DFT results

rhombohedral SrAl2ZrO6 (R32) (same cell size and shape as BaAl2ZrO6) was studied in PBEsol (remark: doubtful), where its harmonic average of the effective mass of holes over crystal directions equals 1.939 mₑ.